Simulation summary

SiO2(101) (α-cristobalite, 4.9 single silanols/nm²), band of the C-H stretch of CH bonded to two C and Hf (5 modes per cell) at the reacting site after the step O-Hf(C5H5)(NMe2)(OH)* + H2O → O-Hf(C5H5)(OH)2* + HNMe2 (earlier: HfCp(NMe2)3 binds at O-H and loses NMe2 as HNMe2, then H2O replaces the grafted group's NMe2 with OH, releasing HNMe2), supercell cross-section 1.6 nm²
functional: rev-vdW-DF2
remark: the product may have lower forms
mean length of the stretching bonds: 1.090 Å

bare Ru(0001), band of the Si-C stretch of CH3 bonded to Si (one mode per cell) at the reacting site after the step SiHMe3 → SiMe3* + H*, 1.0 nm² cell
functional: rev-vdW-DF2
remark: the product may have lower forms
mean length of the stretching bonds: 1.898 Å

bare AlN(10-10), band of the antisymmetric Al-N stretch of N bonded to three Al and Hf (the 3rd highest in wavenumber of 3 such; one mode per cell) at the reacting site after the step Hf(NMe2)4 → Hf(NMe2)3* + NMe2*, 0.9 nm² cell
functional: HSE06-D3(BJ)
remark: the product may have lower forms
mean length of the stretching bonds: 1.912 Å

W(110), with half a layer of O in threefold hollows (2×1), band of the symmetric C-H stretch of CH3 bonded to Si (3 modes per cell) at the reacting site after the step SiMe3(NMe2) → SiMe3* + NMe2*, 1.1 nm² cell
functional: r2SCAN+rVV10
remark: the product may have lower forms
mean length of the stretching bonds: 1.095 Å
Cartesian force constant between the bond's two atoms (along the bond): 30.0 eV/Å²

clean Si0.25Ge0.75(001) with the 2×1 reconstruction, band of the antisymmetric B-H stretch of BH2 bonded to Si (one mode per cell) at the reacting site after the step BH3(g) → BH2* + H* (at the two atoms of one dimer (bare Si and bare Si)), supercell cross-section 2.5 nm²
functional: r2SCAN+rVV10
remark: the product may have lower forms
mean length of the stretching bonds: 1.194 Å
Cartesian force constant between the bond's two atoms (along the bond): 22.1 eV/Å²

β-Si3N4(0001) with surface densities of 6.0 nm⁻² for NH2 and 6.0 nm⁻² for NH, band of the symmetric N-H stretch of NH2 bonded to Hf (the higher in wavenumber of 2 such; one mode per cell) at the reacting site after the step N-H* + N-Hf(NH2)3* → (N)2Hf(NH2)2* + NH3 (earlier: HfCl4 binds at N-H and loses Cl as HCl, then NH3 replaces the grafted group's Cl with NH2, releasing HCl (three times)), supercell cross-section 1.5 nm²
functional: rev-vdW-DF2
remark: the product may have lower forms
mean length of the stretching bonds: 1.021 Å

hydroxylated monoclinic HfO2(-111), with 2.3 terminal OH and 2.3 bridging OH per nm², band of the symmetric S-O stretch of O bonded to Hf and S (mixed with the skeletal bend at S bonded to C and three O; one mode per cell) at the reacting site after the step OH* + MeSO3H → O3SMe* + H2O, 1.3 nm² cell
functional: rev-vdW-DF2
remark: the product may have lower forms
mean length of the stretching bonds: 1.507 Å

(2×1) reconstruction of clean Si(001), band of the Sn-B stretch of BH2 bonded to Si and Sn (one mode per cell) at the reacting site after the step BH3(g) → BH2* + H* (at the two atoms of one dimer (bare Si and bare Sn)), supercell cross-section 2.4 nm²
functional: r2SCAN+rVV10
remark: the product may have lower forms
mean length of the stretching bonds: 2.204 Å
Cartesian force constant between the bond's two atoms (along the bond): 7.6 eV/Å²